- Rh₄La₂Ge₃Si (#115), neutral Ge on the Rh site (GeRh) (site 1 of 3), 40-atom cell, chemical potentials of the pure elements: vdW-DF3-opt2 (remark: doubtful: it includes the strain energy of another functional's geometry) formation energy E_f 1.39 eV
- Al₂ScYN₄ (#160): PET-OMat-S (machine-learned potential) formation energy from the elements -1.39 eV atom⁻¹